Calculated properties

We ran transition-state theory on optB88-vdW//r²SCAN+rVV10 on MoCl5 adsorbed on a full inhibitor layer of (dimethylamino)trimethylsilane (bound by SiMe3(NMe2) + H* → SiC3H9* + C2H7N; 2.8 per nm²) on amorphous SiO2 surface bearing 4.1 OH groups per nm² (1.45 nm² slab cell, gas phase at 10 Pa) (remark: not checked against measurements; one patch of a glass that a learned potential made; the slab has a lower form; with estimated vibrations) and found that its log10 of the equilibrium site occupancy (fraction of sites) by the intact molecule at 400 °C, neglecting reactions is -7.9.
We ran r²SCAN on r²SCAN+rVV10 geometries on a C atom (bonded to O and Co; C-O 1.16 Å, C-Co 1.72 Å) of intact adsorbed dicobalt hexacarbonyl tert-butylacetylene on clean a-InGaZnO4 slab (surface coverage 0.86 nm⁻²) (remark: one small patch, and a learned potential made the glass) and found that its ground-state partial charge on C from Bader analysis is 0.99 e.
We ran r²SCAN ΔSCF on r²SCAN+rVV10 geometries on a C atom (bonded to 3 H and N; one of 6 alike) of intact adsorbed ZrCp(NMe2)3 on surface-hydroxylated m-HfO2(-111) (2.3 OH_t and 2.3 OH_br per nm²) (surface coverage 0.76 nm⁻²) (remark: not checked against measurements) and found that its C 1s core-level shift relative to C bonded to 3 H and N in gas-phase ZrCp(NMe2)3 is -0.09 eV, its initial-state part of the C 1s shift (relative to C bonded to 3 H and N in gaseous ZrCp(NMe2)3) is 0.76 eV and its final-state (screening) part of the C 1s shift (relative to C bonded to 3 H and N in gaseous ZrCp(NMe2)3) is -0.85 eV.
We ran r2SCAN on Si (space group Fd-3m) (under a constant hydrostatic tension of 2 GPa, in tension along [111], other stresses relaxed, stress and strain counted from the hydrostatic state) and found that its σ_true at 15% tensile strain is 18.7 GPa, its σ_true at 17.5% tensile strain is 19.1 GPa and its σ_true at 20% tensile strain is 18.7 GPa.